amorphous SiO2 with 4.1 OH per nm², band of the Hf-N stretch of N bonded to two C and Hf (one mode per cell) at the reacting site after the step (O)2Hf(NEtMe)2* + H2O → (O)2Hf(NEtMe)(OH)* + HNEtMe (earlier: Hf(NEtMe)4 binds at O-H and loses NEtMe as HNEtMe, then the grafted group loses NEtMe as HNEtMe to another O-H), 1.5 nm² cell
functional: r²SCAN+rVV10
remark: one small patch, and a learned potential made the glass; the product may have lower forms
average length of the bonds undergoing the stretching vibration: 1.998 Å
axial component of the bond's Cartesian interatomic force constant: 20.4 eV/Å²